Computed values

Sn3Si7 (space group R3m) (-3% biaxial strain in the (0001) plane) was studied in PBEsol, where its energy relative to the unstrained cell equals 21.74 meV/atom and its mean in-plane stress, positive in tension equals -4.907 GPa.
Within optB88-vdW, 2H-zinc selenide (+2% biaxial strain parallel to (0001), zero out-of-plane strain) is found to have an energy relative to the unstrained cell of 8.300 meV/atom and a mean in-plane stress, positive in tension of 2.539 GPa.
ordered Sc0.5Ga0.5N (space group P3m1, trigonal) (ε_biax = +2% in the (11-20) plane) was studied in PBE, where its energy relative to the unstrained cell equals 7.682 meV/atom and its mean in-plane stress, positive in tension equals 4.805 GPa.
Mn2InB2 (space group Cmmm, orthorhombic) (sheared by +1.8% between the [001] and [100] axes) was studied in PET-OMat-S (machine-learned potential), where its energy relative to the unstrained cell equals 1.198 meV/atom and its shear stress equals 2.011 GPa.
A sheet of HfBiCl (+2% biaxial strain in its plane) was studied in PBE (remark: doubtful), where its energy relative to the unstrained cell equals 7.218 meV/atom.
Within PET-OMat-S (machine-learned potential), Ba2ZrTiO6 (space group P4/mmm) (-3% biaxial strain in the (001) plane) is found to have an energy relative to the unstrained cell of 27.41 meV/atom and a mean in-plane stress, positive in tension of -10.96 GPa.
GdAgS2 (space group R3m, rhombohedral) (ε_biax = -2.4% in the (0001) plane) was studied in MACE-MPA-0 (machine-learned potential), where its energy relative to the unstrained cell equals 8.558 meV/atom and its mean in-plane stress, positive in tension equals -2.215 GPa.
Within PET-MAD-S 1.6 (machine-learned potential), orthorhombic dinickel germanide (+1% biaxial strain parallel to (100), zero out-of-plane strain) is found to have an energy relative to the unstrained cell of 2.889 meV/atom and a mean in-plane stress, positive in tension of 3.907 GPa.
Mg3Zn2CdO6 (space group Pm, monoclinic) (under uniaxial strain of -2.4% in the [010] direction, other dimensions fixed) was studied in r2SCAN, where its energy relative to the unstrained cell equals 4.843 meV/atom and its uniaxial stress, positive in tension equals -4.983 GPa.
Within PET-OMAD-S (machine-learned potential), Mn6IrPd (space group P-6m2, hexagonal) (uniaxially strained by +0.8% along [0001]) is found to have an energy relative to the unstrained cell of 0.906 meV/atom and a uniaxial stress, positive in tension of 3.231 GPa.
Within rev-vdW-DF2, tin(IV) fluoride (space group I4/mmm, tetragonal) (+1.6% biaxial strain parallel to (001), zero out-of-plane strain) is found to have an energy relative to the unstrained cell of 4.386 meV/atom and a mean in-plane stress, positive in tension of 4.035 GPa.
Mg2Zn2SeTe3 (space group Fmm2, orthorhombic) (under uniaxial strain of -1.5% in the [100] direction, other dimensions fixed) was studied in MACE-MPA-0 (machine-learned potential), where its energy relative to the unstrained cell equals 1.460 meV/atom and its uniaxial stress, positive in tension equals -1.041 GPa.
WMo3S8 (space group Pmm2) (+3% biaxial strain in the (010) plane) was studied in MACE-MPA-0+D3(BJ) (machine-learned potential), where its energy relative to the unstrained cell equals 32.17 meV/atom and its mean in-plane stress, positive in tension equals 8.954 GPa.
Within SevenNet-l3i5 (machine-learned potential), Ti2N2O (space group Cmc21) (+1.5% biaxial strain in the (010) plane, other dimensions held) is found to have an energy relative to the unstrained cell of 6.226 meV/atom and a mean in-plane stress, positive in tension of 3.913 GPa.
InPO4 (space group Pnma) (-1.2% uniaxial strain along [010]) was studied in LDA, where its energy relative to the unstrained cell equals 0.747 meV/atom and its uniaxial stress, positive in tension equals -1.625 GPa.
willemite-II silicon nitride (uniaxially strained by +2% along [111]) was studied in PET-OMAD-S (machine-learned potential), where its energy relative to the unstrained cell equals 5.665 meV/atom and its uniaxial stress, positive in tension equals 9.432 GPa.